Simulation summary

* CoSc2(101) surface (I4/mcm), 10.5 Å slab: GGA-PBE ⟨dNN⟩ 2.571 Å, film thickness (nucleus to nucleus) 8.931 Å, minimum interatomic distance 2.427 Å